amorphous SiO2 with 4.1 OH per nm², reaction [CH3O3S]* + HfCp(NMe2)3 → NMe2* + [CH3O3S]Hf(C5H5)(NMe2)2 (HfCp(NMe2)3 = (cyclopentadienyl)tris(dimethylamido)hafnium) at a full inhibitor layer of methanesulfonic acid (bound by MeSO3H + OH* → CH3SO3* + H2O; 3.4 per nm²), less one molecule per cell,, 1.45 nm² cell, gas at 10 Pa by transition-state theory on rev-vdW-DF2//r2SCAN+rVV10 (remark: not checked against measurements; one patch of a glass that a learned potential made; the slab has a lower form; with estimated vibrations) → log10 of the rate constant of the reaction from the adsorbed state in s⁻¹ (250 °C) 0.0
a-Si3N4 with 4.3 NH2/nm² and 4.3 NH/nm², reaction [C2H3O2]* + Hf(MeCp)2Me(OMe) → Me* + [C2H3O2]Hf(MeCp)2(OMe) (Hf(MeCp)2Me(OMe) = methoxo(methyl)bis(methylcyclopentadienyl)hafnium) at a full inhibitor layer of acetic acid (bound by AcOH + NH2* → C2H3O2* + NH3; 4.3 per nm²), cell footprint 1.16 nm², gas pressure set to 10 Pa by transition-state theory on ωB97M-V//r2SCAN+rVV10 (remark: not checked against measurements; an unconfirmed saddle; its edge-sharing tetrahedra may be unusually reactive; one patch of a glass that a learned potential made; the slab has a lower form; with estimated vibrations) → log10 of the rate constant of the reaction from the adsorbed state in s⁻¹ (250 °C) -16.4